Calculated properties

OsSiS [Pmn21, orthorhombic] | r²SCAN+rVV10 | formation energy per atom -0.42 eV atom⁻¹
Sc13S16 [R-3m] | DFT-r2SCAN | formation energy per atom -2.13 eV atom⁻¹
LiGeB6 [Cmce, orthorhombic] | DFT-PBEsol | formation energy per atom -0.17 eV atom⁻¹
Cs2Cd3Te4 [Ibam, orthorhombic] | r²SCAN+rVV10 | formation energy per atom -0.87 eV atom⁻¹